## Mn2O(PO4) [C2/c]
r²SCAN results
volume: 11.4 Å³/atom

## NaCdCrF5 [Pmmm]
r²SCAN+U results
volumetric mass density: 3.25 g cm⁻³
energy relative to competing phases: 240 meV atom⁻¹

## Ni3IrTa2Te4 [P2_1/m]
r²SCAN+rVV10 results
volume: 20.4 Å³/atom

## RaVHO2 [P4/mmm]
r²SCAN+U+rVV10 results
formation energy: -2.09 eV atom⁻¹

## Rb2NaFe3O6 [I2_12_12_1]
r²SCAN results
volume: 15.9 Å³/atom

## NaFe2Zn2As3 [P2/c]
r²SCAN results
volumetric mass density: 5.35 g cm⁻³
energy relative to competing phases: 32 meV atom⁻¹
energy of cohesion: 3.00 eV atom⁻¹
density of states at the Fermi level: 0.03 per eV per atom

## antifluorite rubidium oxide
r²SCAN+rVV10 results
formation energy: -1.12 eV atom⁻¹
observed: formation enthalpy = -330.1 kJ/mol (constant-enthalpy free-energy fit from 298 K)

## BeCoO3 [R3m]
r²SCAN results
formation energy: -1.73 eV atom⁻¹